{"formula": "Al7P5As2", "sg": "R3m", "xc": "SCAN+rVV10", "computed smallest direct gap [eV]": 2.531}
{"formula": "RbCa2Cl5", "sg": "Immm", "case": "+1.2% shear strain between [010] and [100]", "xc": "HSE06", "lowest optical phonon at the zone centre (negative if imaginary) [cm⁻¹]": 33.33}
{"formula": "monoclinic BeCdTe3Zn", "sg": "Cc, no. 9", "xc": "PBEsol", "hole mass (harmonic mean over directions) [m_e]": 0.275, "shear modulus (Hill average) [GPa]": 23.89, "Young's modulus (Hill average) [GPa]": 61.78, "highest zone-centre vibration of the computed cell [cm⁻¹]": 451.9, "energy of mixing from BeCd2Te3 and BeZn2Te3 in the Cc structure [meV/atom]": 2.723, "Poisson's ratio (Hill average)": 0.293}
{"formula": "tetragonal Rh2SnTi", "sg": "I4/mmm, no. 139", "xc": "PBEsol", "elastic constant C13 [GPa]": 165.7, "elastic constant C33 [GPa]": 312.9, "elastic constant C44 [GPa]": 83.42, "Drude plasma energy (mean over directions) [eV]": 2.719, "Drude plasma energy (in the basal plane) [eV]": 1.653, "Drude plasma energy (along c) [eV]": 4.089}
{"formula": "BeZnSnPbP4", "sg": "I-4", "case": "on the lattice of BeZnSnPbAs4", "xc": "HISS", "computed smallest direct gap [eV]": 1.212}
{"formula": "trigonal CdI6Pb2", "sg": "P-31m, no. 162", "case": "at 1.5 GPa", "xc": "CHGNet 0.3.0+D3(BJ) (machine-learned potential)", "remark": "doubtful: it relaxed to a cell whose proportions differ from the given one's by over 8%; without LO-TO splitting", "top optical phonon [cm⁻¹]": 117}
{"formula": "monoclinic ordered Cd0.5Hg0.5Se0.5Te0.5", "sg": "Pm, no. 6", "case": "-1.6% uniaxial strain along [001]", "xc": "sX-LDA", "computed band gap [eV]": 0.27}
{"formula": "orthorhombic ordered Hf0.5Ti1.5Zr2N", "sg": "Fmmm, no. 69", "xc": "optB86b-vdW", "remark": "doubtful: it includes the strain energy of another functional's geometry", "energy of mixing from Hf2Zr2N and Ti2Zr2N in the P4/mmm structure [meV/atom]": 5.649}
{"formula": "cubic AuPtY2", "sg": "Fm-3m, no. 225", "xc": "PBEsol", "remark": "without LO-TO splitting", "top optical phonon [cm⁻¹]": 173}
{"formula": "2H-WSe2", "sg": "P63/mmc", "case": "+1.5% biaxial strain in the (0001) plane", "xc": "PET-OMat-S+D3(BJ) (machine-learned potential)", "energy relative to the unstrained cell [meV/atom]": 6.064, "mean in-plane stress, positive in tension [GPa]": 3.175}
{"formula": "orthorhombic Ge6LaPt2Sr", "sg": "Amm2, no. 38", "xc": "PET-OMat-S (machine-learned potential)", "bulk modulus [GPa]": 85}
{"formula": "NaRuF6", "sg": "P312", "xc": "PBEsol", "elastic constant C44 [GPa]": 13.84, "largest spin moment on one atom [μB]": 1.724, "Poisson's ratio (Hill average)": 0.298, "longitudinal speed of sound in a polycrystal [km/s]": 2.917, "transverse speed of sound in a polycrystal [km/s]": 1.564, "elastic Debye temperature [K]": 211.2}
{"formula": "trigonal Ge7PbSn4", "sg": "P3m1, no. 156", "xc": "PET-OMat-S (machine-learned potential)", "bulk modulus [GPa]": 43}
{"formula": "cubic Nb3Rh", "sg": "Fm-3m, no. 225", "xc": "PBEsol", "lowest optical phonon at the zone centre (negative if imaginary) [cm⁻¹]": 172.7}
{"formula": "tetragonal BrCsO4", "sg": "I4_1/amd, no. 141", "xc": "PBEsol+D3(BJ)", "energy of formation [eV per atom]": -0.55}
{"formula": "rhombohedral AsClSr2", "sg": "R-3m, no. 166", "case": "+3% biaxial strain in the (0001) plane, other dimensions held", "xc": "SevenNet-l3i5 (machine-learned potential)", "energy relative to the unstrained cell [meV/atom]": 11.98, "mean in-plane stress, positive in tension [GPa]": 1.894}
{"formula": "monoclinic BrCl5Ge2Sr", "sg": "Cm, no. 8", "xc": "r²SCAN+rVV10", "remark": "doubtful: the cells may differ in a second way, such as a distortion that only some of them made, so their differences needn't come from the stated change", "energy of formation [eV per atom]": -1.51}
{"formula": "TaNbMo", "sg": "I4/mmm", "xc": "r2SCAN", "density [g/cm³]": 11.96, "mean distance to the nearest neighbour [Å]": 2.798, "lattice constant a [Å]": 4.573, "lattice constant c [Å]": 19.64, "mean distance from Mo to its 8 nearest neighbours [Å]": 2.784, "mean distance from Nb to its 8 nearest neighbours [Å]": 2.820}
{"formula": "cubic Ce3CrN", "sg": "Pm-3m, no. 221", "xc": "MACE-MPA-0 (machine-learned potential)", "lowest optical phonon at the zone centre (negative if imaginary) [cm⁻¹]": 60.66}
{"formula": "BaAuZn2", "sg": "R3m", "xc": "PBEsol", "volume [Å³ per atom]": 24.5}
{"formula": "cubic CsLiO4Se", "sg": "F-43m, no. 216", "xc": "SevenNet-l3i5 (machine-learned potential)", "longitudinal speed of sound in a polycrystal [km/s]": 3.895, "transverse speed of sound in a polycrystal [km/s]": 2.016, "elastic Debye temperature [K]": 245.5}
{"formula": "cubic AcClS", "sg": "F-43m, no. 216", "case": "-1% biaxial strain in the (111) plane", "xc": "r2SCAN", "lowest optical phonon at the zone centre (negative if imaginary) [cm⁻¹]": 150.6, "mean electronic relative permittivity": 4.345, "long-wavelength refractive index (mean over directions)": 2.084, "birefringence (extraordinary less ordinary index)": -0.001}
{"formula": "tetragonal GeLi2PbS4", "sg": "I-42m, no. 121", "case": "+1.2% uniaxial strain along [001]", "xc": "PBEsol", "energy relative to the unstrained cell [meV/atom]": 0.323, "uniaxial stress, positive in tension [GPa]": 0.413}
{"formula": "monoclinic Ag4AuSn", "sg": "C2/m, no. 12", "xc": "BEEF-vdW", "density of states within about 0.2 eV of the Fermi level [states/eV per atom]": 0.280}